Simulation summary

According to HSE06, interstitially incorporated C close to where the SiO₂ film meets the 4H-SiC(11̄00) substrate (0.9 Å into the 4H-SiC from interface 1, bonded to 3 C at charge +2, bonded to 3 C + 1 Si at charge -2) (remark: one site in one model; includes a wider rearrangement of the stack; the defect moves or rebonds away from this site; this method missed its lab check) has a vertical level above valence band of 4H-SiC (charge 0 to -1) of 3.44 eV, a relaxation energy after the vertical transition (charge 0 to -1) of 0.50 eV, a vertical level above valence band of 4H-SiC (charge -1 to 0) of 2.40 eV, a relaxation energy after the vertical transition (charge -1 to 0) of 0.54 eV and a mass-weighted displacement ΔQ between the charge states (0/-1) of 1.5 amu^½ Å.